MACE-MPA-0 (machine-learned potential) predicts that Na2Li2SnO4 [C2/m] has an E_f of -1.9 eV atom⁻¹.